Calculated properties

reaction Mo((CH3)3CN)2(N(CH3)2)2* → Mo(CH3C(CH2)(CH3)N)((CH3)3CN)(N(CH3)2)2* + H* on Mo(110) precovered with 9.1 O per nm², simulation cell of 1.75 nm² in the surface plane by r2SCAN+rVV10//rev-vdW-DF2 (remark: the same calculation in rev-vdW-DF2 missed its lab check on clean surfaces' barriers) → apparent activation energy relative to the gas-phase reactant -2.18 eV, difference in gas-referenced transition-state energy between the covered and clean surfaces (covered − clean) 2.30 eV
reaction cyclo[CH(CH(CH3)2)CH2CH2CH(CH3)CH2CH2]* → cyclo[C(CH(CH3)2)CH2CH2CH(CH3)CH2CH2]* + H* on Ru(10-11) by RPBE//rev-vdW-DF2 (remark: a lower path, on which other bonds change too, may exist) → apparent activation energy relative to the gas-phase reactant 2.19 eV
the reaction AlH2Cl* → AlH2* + Cl* on Ir(111) by rev-vdW-DF2 (remark: this method missed its lab check; the barrier may be far too high, as the path may not begin at the reactant's lowest pose) → apparent activation energy relative to the gas-phase reactant -2.80 eV
reaction HI* → H* + I* on Al/Ni-terminated NiAl(110) precovered with 10.7 O per nm², simulation cell of 0.94 nm² in the surface plane by RPBE//rev-vdW-DF2 (remark: the surface itself rearranges; any barrier to entering the layer is left out; the saddle is mainly another motion than the bond's breaking) → apparent activation energy relative to the gas-phase reactant 0.31 eV
reaction Al(acac)(CH3)2* → Al(acac)(CH3)* + CH3* on Rh(111), acac: acetylacetonate by r2SCAN+rVV10//rev-vdW-DF2 (remark: the same calculation in rev-vdW-DF2 missed its lab check; the slab's lower magnetic state isn't used) → apparent activation energy relative to the gas-phase reactant -2.79 eV
SiH4(ads) → SiH3(ads) + H(ads) on Si-terminated tetragonal MoSi2(112) by RPBE//rev-vdW-DF2 → apparent activation energy relative to the gas-phase reactant 0.70 eV
dissociation of adsorbed Ti(C6H6)2 into adsorbed Ti(C6H6) and C6H6 on the Al-terminated Al3Ti(110) surface by RPBE//rev-vdW-DF2 (remark: DFT didn't follow the whole path) → apparent activation energy relative to the gas-phase reactant 0.93 eV
dissociation of adsorbed AlHCl2 into adsorbed AlHCl and Cl on the Al/Ir-terminated IrAl(110) surface by rev-vdW-DF2 (remark: this method missed its lab check) → apparent activation energy relative to the gas-phase reactant -2.70 eV